First-principles data

Q: What does rigid-ion Morse (force field) give for the (100) facet of orthorhombic ZrTiO4 in Pmn21 (3.9 Å thick layer)?
A: The surface energy is 0.8 J/m².

Q: What does DFT (PBE) give for a neutral Co-on-Ni antisite defect in tetragonal CoNiSi4 in P4/mmm (supercell of 24 atoms)?
A: The density of states within about 0.4 eV of the Fermi level is 0.235 states/eV per atom.